Calculated properties

compound, space group, case, method, remark, result
Ca2PdNi3As4, "P-4m2, #115", "neutral vacant Ni site (4-fold site), 30-atom cell", HSE06, -, D(E) averaged from about 0.4 eV below to about 0.4 eV above EF 0.388 states/eV per atom
PdAl2, "Pnma, #62", -, r2SCAN+D3(BJ), -, D(E) averaged from about 0.4 eV below to about 0.4 eV above EF 0.206 states/eV per atom
Ti2WMoSe8, "Imm2, #44", -, HSE06+D3(BJ), -, D(E) averaged from about 0.4 eV below to about 0.4 eV above EF 0.152 states/eV per atom
γ′-Ni3Al, Pm-3m, "neutral Al vacancy, 32-atom cell", r²SCAN, -, D(E) averaged from about 0.4 eV below to about 0.4 eV above EF 0.723 states/eV per atom; spin polarization around the Fermi energy -50.54 %; total spin moment ms of the cell 8.425 Bohr magnetons; maximum spin magnetic moment on a single atom 0.441 Bohr magnetons
ZrTaCr2O8, Cmmm, -, PBEsol, -, D(E) averaged from about 0.4 eV below to about 0.4 eV above EF 0.275 states/eV per atom; spin polarization around the Fermi energy 100 %; maximum spin magnetic moment on a single atom 2.165 Bohr magnetons
Ba3Pd4Au4, "I-42m, #121", "neutral H at an interstitial site, 33-atom cell", HSE06, -, D(E) averaged from about 0.4 eV below to about 0.4 eV above EF 0.141 states/eV per atom
Pt4SSe4Te3, Cm, "neutral Se vacancy (site 4 of 4), 24-atom cell", rVV10, doubtful: it relaxed to a cell whose proportions differ from the given one's by over 8%, D(E) averaged from about 0.4 eV below to about 0.4 eV above EF 0.371 states/eV per atom
Mg14MnBi, P-6m2, "neutral Mn interstitial, 32-atom cell", r²SCAN, -, D(E) averaged from about 0.4 eV below to about 0.4 eV above EF 0.448 states/eV per atom; spin polarization around the Fermi energy -19.80 %; total spin moment ms of the cell 11.37 Bohr magnetons; maximum spin magnetic moment on a single atom 4.337 Bohr magnetons